DFT results

r2SCAN gives a slab cut parallel to the (110) plane of Ge1 Mn1 Rh1 Ti1 (approx. thickness 13 Å, Pb instead of the outermost Ge) (remark: doubtful: the cells may be in different spin or electronic states, so their differences needn't come from the stated change) a work function of 4.17 eV. HSE06 gives the (10-11) surface of CaY3 (P63/mmc) (8.5 Å film) (remark: doubtful: it includes the strain energy of another functional's geometry) a surface energy of 0.91 J/m². rVV10 predicts that S8 Ta1 Zr3 (No. 166) has a bulk modulus of 41 GPa. vdW-DF2 predicts that the (110) facet of Cu1 Pt3 (No. 123) (9.7-Å-thick slab) has a density of states within about 0.2 eV of the Fermi level of 1.353 states/eV per atom. r2SCAN+D3(BJ) gives I12 Nb2 Ti1 Zr1 (No. 12) a largest spin moment on one atom of 0.925 μB and an energy of mixing from ZrNbI6 and TiNbI6 in the P-31m structure of 2.229 meV/atom. r2SCAN predicts that the (101) facet of Au4 Cu5 Pt1 (No. 123) (11.0-Å-thick slab) has a mean distance to the nearest neighbour of 2.581 Å, a distance between the film's outermost nuclei of 10.58 Å and a shortest distance between two atoms of 2.425 Å. rSCAN gives Bi8 Cl1 Se5 (No. 166) (well-separated dopants) (remark: doubtful: it includes the strain energy of another functional's geometry) an interaction energy of the pair (negative for attraction) of 0.245 eV. r2SCAN+SOC predicts that the (11-20) facet of Be2 Hf1 (No. 191) (7.5-Å-thick slab) has a density of states within about 0.2 eV of the Fermi level of 0.870 states/eV per atom. GAM gives a substitutional palladium impurity at the nickel site (Pd(Ni)) in Co1 Ni1 Zn2 (No. 225) (1 in every 8 substituted) a density of states within about 0.4 eV of the Fermi level of 0.913 states/eV per atom. SOGGA11 gives Cs2 K2 Se1 Te1 (No. 74) (remark: doubtful: it relaxed to a cell whose proportions differ from the given one's by over 8%) an energy of formation of -0.86 eV per atom. HSE06 gives a neutral P vacancy (site 1 of 4) in InGa5P6 (Pmm2) (24-atom cell) a calculated gap between filled and empty levels of 0.000 eV. PBEsol predicts that double perovskite LiLa2ReO6 has a net moment of 0.20 μB per atom.